Computed values

According to r2SCAN-D4//ωB97X-D3(BJ), the gas-phase dissociative ionization e⁻ + GeMe3Et → GeMe3⁺ + C2H5 + 2 e⁻ (remark: not checked against measurements) has a thermochemical threshold energy at 0 K of 9.34 eV. According to HSE06 ΔSCF on r2SCAN+rVV10 geometries, a Cl atom (in CHCl3MoO2; bonded to Mo; Cl-Mo 2.26 Å) of the adsorbed product of the step O-MoCl4* + HCOOH → O-MoCl3(O2CH)* + HCl (earlier: MoCl5 binds at O-H and loses Cl as HCl) on SiO2(101) (α-cristobalite, single SiOH: 4.9 nm⁻²) (coverage 0.61 per nm²) (remark: not checked against measurements; the product may have lower forms) has a core-level Cl 2p3/2 binding-energy shift (relative to Cl bonded to H in gaseous HCl) of -2.02 eV. At the HSE06 on r2SCAN geometries level, an O atom (bonded to 1 In and 2 Ga; 3.41 Å from the defect) at an O vacancy holding one H (charge -1; as H on metal; the missing O was bonded to 2 In and 2 Zn; nearest metals Zn at 2.0 Å, Zn at 2.1 Å, In at 2.1 Å, In at 2.3 Å and In at 3.7 Å) in amorphous In-Ga-Zn-O (In:Ga:Zn = 5:1:6) (remark: such values missed their lab check; a learned potential made the glass; metals trap two of the electrons, and in HSE06 such forms are almost never as stable as charge +1; includes a lasting rearrangement of the glass) shows a quadrupole coupling C_Q of ¹⁷O of 6.04 MHz. At the r2SCAN ΔSCF on r2SCAN+rVV10 geometries level, a surface Co atom (bonded to 9 Co, and to S of the adsorbate; 0.1 Å above the adsorbate-free surface's top heavy atom) beside reacted H2S (split into S (on Co) and 2 × H (on Co)) on Co(0001) (clean surface) (coverage 1.19 per nm²) (remark: other products may be lower; about the mean of a spin-split line) shows a core-level Co 2p3/2 binding-energy shift (relative to the substrate's own line) of -0.02 eV, an initial-state part of the Co 2p3/2 shift (relative to the substrate's own line) of -0.01 eV and a final-state (screening) part of the Co 2p3/2 shift (relative to the substrate's own line) of -0.01 eV. According to r2SCAN on HSE06 geometries, a H interstitial neighboring a Mg substitutional on Ga (H_i–Mg_Ga) in β-gallium sesquioxide (charge +1, spin 1/2, on the Ga site with 6 O at a mean 2.00 Å, about C1 symmetry, nucleus: O with 3 Ga at 1.85 to 1.93 Å, 2.77 Å from the atom with the most spin) (remark: in a test radical the isotropic part was over 25% off the all-electron value) has an isotropic ¹⁷O hyperfine coupling a of -5.83 MHz and an axial ¹⁷O hyperfine coupling b (A∥ = a + 2b) of -7.97 MHz. At the DD-r2SCAN level, a Ni interstitial (Ni_i) in α-aluminum(III) oxide (space group #167) (in its lowest form at each charge) (remark: the supercell may bias an open shell's anisotropy; not checked against measurements) shows a lowest principal value of the elastic dipole (positive if it expands the crystal) (charge +1, Fermi level at the valence band top) of 9.5 eV, a middle principal value of the elastic dipole (positive if it expands the crystal) (charge +1, Fermi level at the valence band top) of 12.9 eV and a highest principal value of the elastic dipole (positive if it expands the crystal) (charge +1, Fermi level at the valence band top) of 28.8 eV. At the PBE0-D3(BJ) level, the gas-phase reaction PtCpMe3 → PtCpMe2 + Me shows a Pt-C distance to the leaving ligand in the reactant of 2.051 Å, a total Wiberg-Mayer bond order to the leaving ligand of 0.72, a relaxed force constant of the bond that breaks of 253 N/m, a Bader charge on the leaving ligand in the reactant of -0.12 e and an electronic dissociation energy to unrelaxed fragments of 291 kJ/mol. According to LAK ΔSCF on r2SCAN geometries, the nearest metal to an H on metal at interstitial H (charge -1) in amorphous InGaZnO4 of low density (5.53 g/cm³) (remark: not checked against measurements; a learned potential made the glass; without the cell's charged background, about 0.2 eV higher per unit of positive charge; most sites include a lasting rearrangement of the glass; most sites probably have a lower form) has a core-level Ga 2p binding-energy shift (relative to its element's mean in the defect-free film, mean over 7 sites where that is Ga) of -0.16 eV, a core-level Ga 2p binding-energy shift (relative to its element's mean in the defect-free film, lowest of 7 sites where that is Ga) of -0.43 eV, a core-level Ga 2p binding-energy shift (relative to its element's mean in the defect-free film, highest of 7 sites where that is Ga) of 0.20 eV, a core-level Ga 2p binding-energy shift (relative to its element's mean in the defect-free film, mean over the 3 sites where it's bonded to 3 O and 1 H) of -0.13 eV and a core-level Ga 2p binding-energy shift (relative to its element's mean in the defect-free film, mean over the 4 sites where it's bonded to 4 O and 1 H) of -0.19 eV. According to r²SCAN, an O vacancy near the interface of amorphous HfO2 on amorphous InGaZn4O7 (1.0 Å into the amorphous HfO2 from interface 1, total charge 0, reaction: the O vacancy + H2 → 2 H on its cations) (remark: one path at one site in one model; not checked against measurements) has an energy of the initial state relative to the neutral site alone and H2 in the gas of 0.40 eV, an energy of the transition state relative to the neutral site alone and H2 in the gas of 0.47 eV and an energy of the final state relative to the neutral site alone and H2 in the gas of -1.10 eV. At the LDA on r2SCAN+rVV10 geometries level, a free-standing (101) film of 8 cation layers cut from polar orthorhombic (Pca21) HfO2 (polar axis c, at -3% biaxial strain, with 1 × (OH⁻ added on the positive face and H⁺ added on the negative face) per 34 Å² cell) (remark: not checked against measurements; rough, as the bare film leaves this phase) shows an energy change from the bare film (per pair of charges put on the faces, taking up H2O, negative if favorable) of -3.941 eV. According to r²SCAN, a La interstitial (La_i) in ZB gallium monoarsenide (in the lowest form on its migration path) (remark: this method missed its lab check) has an isotropic principal value of the elastic dipole (positive if it expands the crystal) (charge +3, Fermi level at the valence band top) of 22.2 eV. According to harmonic transition-state theory on rev-vdW-DF2, the reaction Ru(Me-amd)* + O* → Ru(CH3NC(CH3)NCH2)* + OH* on Ru(10-11) (Me-amd: N,N'-dimethylacetamidinate) (remark: this method missed its lab check on barriers) has a log10 of the forward rate constant in s⁻¹ (200 °C, per site at unit coverages) of -1.9, a log10 of the forward rate constant in s⁻¹ (300 °C, per site at unit coverages) of 0.6, a log10 of the forward rate constant in s⁻¹ (400 °C, per site at unit coverages) of 2.4 and a log10 of the backward rate constant in s⁻¹ (300 °C, per site at unit coverages) of 1.8. At the RPBE//r2SCAN+rVV10 level, the reaction I(g) → I(surface) on clean Ag(111) surface after uptake of 6.9 I atoms/nm² (0.86 nm² cell) (remark: r2SCAN+rVV10 missed its lab check; a rebuilt layer, which a real surface needn't reach) shows a mean reaction energy (from zero up to this coverage) of -1.64 eV. According to LDA, polar orthorhombic (Pca21) Hf0.5Zr0.5O2 with Mg on 3.12% of the cation sites and compensating vacancies on 1.56% of the O sites ((111) film at -1% biaxial strain, one quasi-random Zr16Hf15MgO63 cell, lowest unconstrained path found for polarization reversal in 32 formula units) (remark: not checked against measurements) has a switching barrier of 35.8 meV per formula unit. According to PBEsol at r2SCAN's lattice, a H interstitial neighboring Be on a lattice site (H_i–Be_C) in C (carbon) (space group #227) (charge -1, Cs symmetry, local vibrational mode: the 2nd highest of 3) has a harmonic wavenumber of 1655 cm-1. At the transition-state theory on HSE06-D3(BJ)//r2SCAN+rVV10 with a ωB97M-V cluster correction level, the reaction SnH3* + H* → SnH2* + H2(g) (elimination from an adsorbed fragment; the group's H leaves with the other site's H) at the two atoms of one dimer (Ge-SnH3 and Ge-H) on (001)-oriented Si with an otherwise H-saturated 2×1 surface reconstruction (2.36 nm² cell) (remark: not checked against measurements) shows a log10 of the rate constant of crossing the barrier in s⁻¹ (400 °C) of -0.3, a log10 of the rate constant of crossing the barrier in s⁻¹ (600 °C) of 3.0, a log10 of the rate constant of crossing the barrier in s⁻¹ (800 °C) of 5.0 and a log10 of the rate constant of crossing the barrier in s⁻¹ (1000 °C) of 6.4.